First-principles data

Q: What does r2SCAN meta-GGA give for V12Mo2SiGe (Fm-3)?
A: The ΔE_f is -0.21 eV/atom.